With HSE06 hybrid DFT, we obtain for Cd-site Bi (BiCd) in wurtz-stannite Ag2CdSiS4 (1 of 4 replaced) a ΔE_sub of 2.21 eV.
Calculations on a 2D sheet of PdZrWSe6 (Cm) (1-layer-thick film) with r2SCAN+D3(BJ) yield a formation energy of -0.62 eV atom⁻¹.
With PET-OMat-S+D3(BJ) (machine-learned potential), we obtain for Bi5SbS4Te5 (Cm) (remark: without LO-TO splitting) a highest phonon wavenumber at q = 0 (without LO–TO splitting) of 222 1/cm.
Calculations on Ta3NbAs4Se4 (C2) with HSE06 hybrid DFT yield a cell volume per atom of 18.6 Å³/atom.
With r2SCAN+rVV10, we obtain for a neutral Ir vacancy in Zr2IrCo (R-3m) (32-atom cell) a DOS within ~0.4 eV of E_F of 0.544 states/eV per atom, a net spin magnetisation per cell of 0.000 Bohr magnetons and a max. atomic spin moment m_s of 1.714 Bohr magnetons.
With r2SCAN meta-GGA, we obtain for Ti2PdCu2Zn2 (R-3m) a formation energy of -0.25 eV atom⁻¹.
With HSE06 hybrid DFT, we obtain for a neutral missing N atom (VN) (site 2 of 3) in Sc2C3N6 (C2/m) (33 atoms per supercell, pure elements as reference) (remark: doubtful: it includes the strain energy of another functional's geometry) an E_form of 3.12 eV.
With TASK, we obtain for Sn substituting for Ge in MgAu6Ge (P4/mmm) (1 in 4) a DOS within ~0.4 eV of E_F of 0.305 states/eV per atom.
With DFT (PBEsol), we obtain for the (110) surface of Ba2Zr3O8 (C2/m) (11.5 Å film) an ionisation energy of 5.10 eV.
With r2SCAN meta-GGA, we obtain for Pb substituting for Ge in Ag2CdGeSe3Te (Cm) (1 in 4) a lattice constant a of 8.640 Å, a b-axis length of 8.471 Å, a cell length c of 7.511 Å, a mean dopant-site bond length (CN = 4) of 2.725 Å and a change in average atomic volume of 2.226 %.
With HSE06 hybrid DFT, we obtain for O-site F (FO) in AuO (I41/a) (1 of 16 replaced) (remark: doubtful: a missing or small moment may come from starting with too little spin, or none) a calculated ε(lowest unoccupied) − ε(highest occupied) of 0.000 eV.
With r2SCAN meta-GGA, we obtain for the (110) surface of Ag3Cu7 (P4/mmm) (slab thickness = 8.0 Å) an average nearest-neighbor distance ⟨d_NN⟩ of 2.503 Å, a slab thickness between the outermost nuclei of 6.182 Å and a smallest interatomic separation of 2.393 Å.